Calculated properties

Compound, Symmetry, Method, Result
La2Pd3PtIn2, "P3m1, trigonal", r2SCAN, field gradient Vzz (Pt) 11.9 ×10²¹ V/m²; field gradient's asymmetry (Pt) 0.00
IrZn4Ga, "C2/c, monoclinic", r2SCAN, field gradient Vzz (Ir) 7.99 ×10²¹ V/m²; field gradient's asymmetry (Ir) 0.19; quadrupole coupling size (Ir) 158 MHz; highest NQR line (Ir) 79.3 MHz
Hg2CdS3, "Cmc21, orthorhombic", r²SCAN+rVV10, field gradient Vzz (Hg) 1.14 ×10²¹ V/m²; field gradient's asymmetry (Hg) 0.48; quadrupole coupling size (Hg) 10.7 MHz; highest NQR line (Hg) 5.53 MHz
CuAu, "C2/m, monoclinic", r2SCAN, field gradient Vzz (Au) 6.15 ×10²¹ V/m²; field gradient's asymmetry (Au) 0.54
Na3IrH6, "Pnma, orthorhombic", r2SCAN, field gradient Vzz (Ir) 3.78 ×10²¹ V/m²; field gradient's asymmetry (Ir) 0.49; quadrupole coupling size (Ir) 74.7 MHz; highest NQR line (Ir) 38.8 MHz
ZrCuAu, "I4mm, tetragonal", r2SCAN, field gradient Vzz (Au) -3.77 ×10²¹ V/m²; field gradient's asymmetry (Au) 0.00; quadrupole coupling size (Au) 49.9 MHz; highest NQR line (Au) 24.9 MHz
YSc2AuN, "P4/mmm, tetragonal", r2SCAN, field gradient Vzz (Au) -11.7 ×10²¹ V/m²; field gradient's asymmetry (Au) 0.00; quadrupole coupling size (Au) 155 MHz; highest NQR line (Au) 77.4 MHz
Sr2IrPt3Ga4, "P-4m2, tetragonal", r2SCAN, field gradient Vzz (Ir) 14.3 ×10²¹ V/m²; field gradient's asymmetry (Ir) 0.00